CF4* → CF3* + F* on Cu(111); RPBE//rev-vdW-DF2; activation energy from the adsorbed reactant 1.98 eV; apparent activation barrier, referenced to the gas-phase reactant 2.06 eV
monoclinic HfO2 in P21/c, Al on Hf's site, charge -1; DFT (r2SCAN); Bader partial charge q on one oxygen atom lying 3.5 Å from the defect center -1.30 e; Bader partial charge q on one hafnium atom lying 3.5 Å from the defect center 2.64 e; Bader partial charge q on one hafnium atom lying 3.6 Å from the defect center 2.66 e; Bader partial charge q on one oxygen atom lying 3.7 Å from the defect center -1.36 e; Bader partial charge q on one hafnium atom lying 3.7 Å from the defect center 2.64 e
Hf0.5Zr0.5O2:(La,F) in the polar Pca2₁ phase, 6.25% cation-site La and 3.12% anion-site F, σ = 0, Hf15Zr15La2O62F2 SQS (one configuration), homogeneous P reversal through Pbcm, O anions traversing the metal planes; DFT (r2SCAN) (remark: not checked against measurements); ferroelectric switching energy barrier 158.6 meV per formula unit; E_reversed − E_initial (dopants fixed in place) 7.4 meV per formula unit; spontaneous polarisation along c, taken as half the switched charge 67.9 μC/cm2
polar orthorhombic (Pca2_1) Hf0.5Zr0.5O2, Ge on 6.25% of cation sites, uncompensated O vacancies on 1.56% of O sites, zero stress, single Hf15Zr15Ge2O63 SQS, single domain, axis 1 ∥ long axis, axis 3 ∥ P (fluorite reference); DFT (r2SCAN) (remark: not checked against measurements); stress-form piezoelectric constant (e33) -1.49 C/m²; stress-form piezoelectric constant (e31) -1.92 C/m²; stress-form piezoelectric constant (e32) -1.59 C/m²; stress-form piezoelectric constant (e15) -0.49 C/m²; stress-form piezoelectric constant (e24) 0.77 C/m²
the gas-phase dissociative ionization e⁻ + GeCp(OH) → GeCp + OH⁺ + 2 e⁻; CCSD(T)//ωB97X-D3(BJ) (remark: not checked against measurements); Eth (thermochemical, 0 K) 17.30 eV
amorphous In-Ga-Zn oxide (In:Ga:Zn = 2:1:1), O atom (bonded to 2 In, 1 Ga and 1 Zn at 1.93 to 2.42 Å), defect-free, quenched sample 4; DFT (r2SCAN) (remark: such values missed their lab check; a learned potential made the glass); ¹⁷O quadrupole coupling C_Q (eQV_zz/h) -1.94 MHz; quadrupolar asymmetry 0.88
neutral Al atom interacting with a neutral Kr atom in vacuum, pair energy minus the sum of the isolated-atom energies, lowest state found; scalar-relativistic PBE0 (remark: not checked against measurements); interaction energy ΔE_int at 1.1 Å 68.92 eV; interaction energy ΔE_int at 1.2 Å 48.38 eV; interaction energy ΔE_int at 1.3 Å 33.73 eV; interaction energy ΔE_int at 1.4 Å 23.42 eV; interaction energy ΔE_int at 1.5 Å 16.27 eV; interaction energy ΔE_int at 1.6 Å 11.34 eV
a-Al2O3 with a surface OH coverage of 7.2 per nm², reaction O-[C4H12NSi]* + Ru(EtCp)2 → O-Ru(EtCp)* + [C4H12NSi]EtCp (Ru(EtCp)2 = bis(ethylcyclopentadienyl)ruthenium) at a full inhibitor layer of bis(dimethylamino)dimethylsilane (bound by SiMe2(NMe2)2 + H* → SiC4H12N* + C2H7N; 1.8 per nm²), 1.11 nm² supercell, gas pressure 10 Pa; transition-state theory on rev-vdW-DF2//r²SCAN+rVV10 (remark: not checked against measurements; from a constrained structure, not a true saddle; one patch of a glass that a learned potential made; the slab has a lower form; with estimated vibrations); log10[k(250 °C)/s⁻¹] for the adsorbed precursor state reacting -45.7
the gas-phase dissociative ionization e⁻ + Se(OH) → Se + OH⁺ + 2 e⁻; ωB97M-V//ωB97X-D3(BJ) (remark: not checked against measurements); Eth (thermochemical, 0 K) 15.79 eV
amorphous oxide with a metal composition of In:Ga:Zn = 5:1:3, In atom (bonded to 6 O; 2.73 Å from the defect) at an O vacancy holding two H (charge +2; as one H on metal and a hydroxyl; the missing O was bonded to 3 In and 1 Zn; nearest metals In at 2.0 Å, In at 2.5 Å, In at 2.6 Å, Zn at 2.6 Å and In at 3.6 Å); DFT (r2SCAN) (remark: such values missed their lab check, which had only other elements; a learned potential made the glass); ¹¹⁵In quadrupolar coupling constant C_Q -177 MHz; quadrupolar asymmetry 0.82
single N-for-O substitution in an amorphous oxide with cation composition In:Ga:Zn = 4:2:3; DD-PBE0 (remark: a learned potential made the glass; not checked against measurements, and a related check on crystals missed); σ of ε(+1/-1) over sites 0.18 eV; standard deviation over sites of the (+1/-1) transition level above the valence band maximum 0.19 eV
W(NtBu)2(NMe2)2 adsorbed on bare Ir(111), adsorbed without dissociation, 0.63/nm²; r²SCAN+rVV10 (remark: this method missed its lab check); energy of adsorption, negative when adsorption is favorable -3.89 eV
Langmuir–Hinshelwood reaction PtCl2(CO)2* + H* → PtCl(CO)2* + HCl* on the Si termination of PtSi(011) (axis convention b < a < c); optB88-vdW//rev-vdW-DF2 (remark: this method puts whole depositions too far uphill; a pose with a barely broken bond is lower; a bond is so stretched that an adsorbate may be little more than its pieces); energy of reaction with all species adsorbed separately 0.68 eV
β-Si3N4, vacancy-Ti pair (v_N–Ti_Si), charge 0, spin 1/2, on the N site with 3 Si at a mean 1.73 Å, about Cs symmetry, nucleus: Si with 4 N at 1.71 to 1.74 Å, 3.17 Å from the atom with the most spin, mean of 2 alike; hybrid DFT (HSE06) (remark: the isotropic part lacks core polarization); ²⁹Si A-tensor principal component of least magnitude -7.59 MHz; ²⁹Si hyperfine parameter A2 (principal values ordered by magnitude) -7.64 MHz; silicon-29 hyperfine interaction along the principal axis of strongest coupling -8.91 MHz
HfO2 (monoclinic, P21/c) with an overall Al cation-site occupancy of 6.25%, a compensating O-site vacancy fraction of 1.56% and dopants filling in sequence consecutive cation planes parallel to the polar phase's ac plane, variable-cell relaxation to zero stress, Hf30Al2O63 supercell; r²SCAN+rVV10 (remark: not checked against measurements); shortest pseudocubic lattice parameter 5.084 Å; second-longest pseudocubic lattice parameter 5.144 Å; largest of the three pseudocubic cell lengths 5.283 Å
V-doped monoclinic HfO2 (P21/c) with 12.5% of cation sites doped and charge-compensating cation vacancies on 3.12% of cation sites, zero external stress, random alloy modelled by one Hf27V4O64 SQS; r²SCAN+rVV10; V effective coordination number 4.1; mean bond distance of V to its bonded neighbours 1.776 Å; Hf effective coordination number 6.5; mean bond distance of Hf to its bonded neighbours 2.115 Å; O effective coordination number 2.9; mean bond distance of O to its bonded neighbours 2.048 Å
the gas-phase ligand exchange HfCl4 + AlH3 → HfHCl3 + AlH2Cl; collision-limit rate theory on r²SCAN-D4//ωB97X-D3(BJ) (remark: not checked against measurements; no saddle was found, and the real rate may be far lower); upper-bound log₁₀[k∞(100 °C)/(cm³ molec⁻¹ s⁻¹)] -13.3; upper-bound log₁₀[k∞(200 °C)/(cm³ molec⁻¹ s⁻¹)] -12.1; upper-bound log₁₀[k∞(300 °C)/(cm³ molec⁻¹ s⁻¹)] -11.4; upper-bound log₁₀[k∞(400 °C)/(cm³ molec⁻¹ s⁻¹)] -10.8
an isolated pair of neutral Nb and Xe atoms, lowest electronic state found, positive if the Xe end is positive; scalar-relativistic r²SCAN; electric dipole moment at an internuclear distance of 0.35 Å -2.87 D; electric dipole moment at an internuclear distance of 0.4 Å -3.87 D; electric dipole moment at an internuclear distance of 0.45 Å -3.51 D; electric dipole moment at an internuclear distance of 0.5 Å -2.76 D; electric dipole moment at an internuclear distance of 0.6 Å 0.85 D; electric dipole moment at an internuclear distance of 0.7 Å 1.66 D
CH3CH(CH3)O* → CH3CHCH3* + O* on the Al-terminated Al3Ti(110) surface; optB88-vdW//rev-vdW-DF2 (remark: the same calculation in rev-vdW-DF2 missed its lab check; the barrier may be too low, as DFT didn't follow the whole path); activation energy from the adsorbed reactant 0.66 eV
an intermediate of the gas-phase ligand exchange MoO2F2 + AlH3 → MoH(O)2F + AlH2F, singlet, whose only reacting bonds are the old Mo-F and the new Mo-H, off the path; ωB97X-D3(BJ); Al–F distance (bond formed in the reaction) 3.95 Å; Mayer bond order (MBO) of the Al–F bond created during the reaction 0.00
NbSi2 in #180, unsupported nanowire of diameter 0.65 nm with its axis along [0001], made, modeled as a periodic Nb5Si10 cell of 15 atoms; PBEsol on rescaled r²SCAN geometries (remark: not checked against measurements; partly reconstructed from the ideal cut); excess energy with respect to bulk at 0 K 1.219 eV atom⁻¹; excess energy per unit nominal surface area at 0 K 2.19 J/m^2
zinc blende AlN doped with 25% Sc on the cation sites, zero external stress, random alloy modelled by one Al36Sc12N48 SQS; DFT (LDA); a-axis lattice constant 4.458 Å
adlayer of acac on the Al/Ir-terminated IrAl(110) surface, 1.02 nm² cell, acac: acetylacetonate; r²SCAN+rVV10//rev-vdW-DF2 (remark: not checked against measurements); mean formation energy per adsorbate at 1.0 per nm², referenced to CH4(g), H2O(g) and H2(g) 4.37 eV; mean formation energy per adsorbate at 2.0 per nm², referenced to CH4(g), H2O(g) and H2(g) 4.42 eV; mean formation energy per adsorbate at 4.9 per nm², referenced to CH4(g), H2O(g) and H2(g) 5.43 eV
bilayer van der Waals heterostructure of SnS2 on GaSe in the antiparallel AbbA CbA configuration, anion positions in capital letters, lowest plane first, strained to remove the lattice mismatch; optB86b-vdW (remark: not checked against measurements); valence band maximum with respect to the top-surface vacuum level -6.055 eV; conduction band edge Ec relative to the vacuum level on the upper side -5.464 eV